First-principles data

At the optB88-vdW//rev-vdW-DF2 level, the reaction Rh(acac)(cod)* → Rh(acac)* + cod* on Rh(111) precovered with 0.6 acac per nm² (1.57 nm² cell, acac: acetylacetonate, cod: 1,5-cyclooctadiene) (remark: the same calculation in rev-vdW-DF2 missed its lab check on clean surfaces' barriers; DFT didn't follow the whole path) shows an activation barrier relative to the adsorbed reactant of 1.73 eV and a saddle-point energy with respect to the gaseous reactant of -1.03 eV.